Simulation summary

DFT (PBEsol) gives a NbCu(10-10) slab (P6_3/mmc, No. 194) (3.4 Å thin film) a WF of 3.1 eV.